{"formula": "monoclinic BaCaHf2O6", "sg": "Pm", "xc": "MACE-MPA-0 (machine-learned potential)", "remark": "doubtful; without LO-TO splitting", "highest zone-center phonon [cm-1]": 767}
{"formula": "Cs2LiBiBr6", "sg": "P4/mmm", "case": "on the lattice of Cs2LiBiI6", "xc": "PET-OMat-S (machine-learned potential)", "remark": "without LO-TO splitting", "highest zone-center phonon [cm-1]": 168}